{"compound": "Mo2Ga2C", "space_group": "No. 194", "system": "Ge_Ga, 1 in 16", "method": "r²SCAN+SOC", "remark": "doubtful: it includes the strain energy of another functional's geometry", "substitution energy [eV]": 0.05}